r²SCAN+rVV10 predicts that Lu₃H₂Te₃F [P6̄2m] has a formation energy per atom of -1.7 eV per atom. r2SCAN gives Na₆Ru₃O₁₀ [P1] a formation energy per atom of -1.5 eV per atom. r²SCAN+rVV10 gives SrHg₂F₆ [Immm] a formation energy per atom of -2.5 eV per atom. r2SCAN gives Pr₂Fe₃Co₆Si₉ [Cmmm] a formation energy per atom of -0.5 eV per atom. r²SCAN+rVV10 gives ZnAl₄TcS₈ [Cm] a formation energy per atom of -1.1 eV per atom. r2SCAN predicts that NbNiPt [P4₂nm] (without spin polarization) has a formation energy per atom of -0.5 eV per atom. As measured, MnF4 (phase not stated) has a formation enthalpy of -1108 kJ/mol (298 K). r²SCAN+U predicts that manganese tetrafluoride [P1̄] has a formation energy per atom of -2.4 eV per atom. When As (γ, yellow, cubic) is measured, the formation enthalpy is 3.5 kcal/mol (298 K, relative to gray alpha As). PBE gives arsenic [Cmmm] a formation energy per atom of 0.2 eV per atom. r²SCAN+rVV10 gives ZnBe₃MnS₅ [P3m1] a formation energy per atom of -1.1 eV per atom. r2SCAN gives YNb4Fe6Be2 [P6/mmm] a formation energy per atom of 0.0 eV per atom. r²SCAN+rVV10 gives KNaNbOF₅ [P4/nmm] a formation energy per atom of -3.3 eV per atom. r2SCAN predicts that BaMnSb₂ [Imm2] has a formation energy per atom of -0.8 eV per atom.